DFT results

1. Rh2CoBi (I4/mmm), spins up-up-down: SCAN+rVV10 magnetization M 0.2 μB per atom
2. Eu₂SiN₂O₂ (P-3m1, #164), external pressure of 2 GPa: PBEsol lattice parameter along the a axis 3.734 Å, unit cell dimension c 8.892 Å, density ρ 6.062 g/cm³, mean nearest-neighbour (NN) spacing 1.977 Å, shortest Eu–X distance (X in the first shell) 2.255 Å, maximum first-shell bond length around europium 2.541 Å